Ti2Te3 (R-3, #148), neutral Ti vacancy (8-fold site), 30-atom cell by DFT (r2SCAN) -> mean outward relaxation of the nearest neighbours around the defect 0.025 angstrom, largest displacement of a host atom 0.112 angstrom
MnFePt2Ni12 (P4/mmm), neutral Ni vacancy (next to 2 Fe, 8 Ni and 2 Pt), 32-atom cell by DFT (PBEsol) -> mean outward relaxation of the nearest neighbours around the defect -0.023 angstrom, largest displacement of a host atom 0.062 angstrom
ScHCl (R-3m, #166), neutral H vacancy, 24-atom cell by r2SCAN+D3(BJ) -> mean outward relaxation of the nearest neighbours around the defect -0.037 angstrom, largest displacement of a host atom 0.039 angstrom
TaNbFe2B2 (Amm2), neutral Ta vacancy, 30-atom cell by DFT (r2SCAN) -> mean outward relaxation of the nearest neighbours around the defect -0.026 angstrom, largest displacement of a host atom 0.088 angstrom
Ag2Cu3NiSn2 (Pm), neutral Cu-on-Ag antisite (next to 2 Ag, 6 Cu and 4 Sn), 32-atom cell by DFT (r2SCAN) -> mean outward relaxation of the nearest neighbours around the defect -0.052 angstrom, largest displacement of a host atom 0.226 angstrom
LaYAl2O6 (Imm2), neutral Y vacancy, 40-atom cell by DFT (r2SCAN) -> mean outward relaxation of the nearest neighbours around the defect 0.199 angstrom, largest displacement of a host atom 0.247 angstrom
Y2SSe2 (Cmcm, #63), neutral S vacancy, 30-atom cell by DFT (r2SCAN) -> mean outward relaxation of the nearest neighbours around the defect 0.056 angstrom, largest displacement of a host atom 0.089 angstrom
WTiMo2S8 (Imm2, #44), neutral Mo vacancy, 24-atom cell by r2SCAN+D3(BJ) (remark: doubtful: the cell, or its vacuum, may be too small for this result) -> mean outward relaxation of the nearest neighbours around the defect 0.082 angstrom, largest displacement of a host atom 0.598 angstrom
ScSbO4 (I4_1md, #109), neutral Sb vacancy, 24-atom cell by DFT (r2SCAN) -> mean outward relaxation of the nearest neighbours around the defect 0.138 angstrom, largest displacement of a host atom 0.358 angstrom
Ti3Pt2PdZnIn2 (Amm2, #38), neutral Zn on the Ti site (site 2 of 2), 27-atom cell by DFT (r2SCAN) -> mean outward relaxation of the nearest neighbours around the defect -0.002 angstrom, largest displacement of a host atom 0.056 angstrom
BiIn3Sb2Te9 (P1), neutral Bi-on-In antisite (site 3 of 3), 30-atom cell by r2SCAN+D3(BJ) -> mean outward relaxation of the nearest neighbours around the defect 0.101 angstrom, largest displacement of a host atom 0.141 angstrom
ScIr2In (Fm-3m, #225), neutral Sc on the In site, 32-atom cell by DFT (r2SCAN) -> mean outward relaxation of the nearest neighbours around the defect -0.044 angstrom, largest displacement of a host atom 0.044 angstrom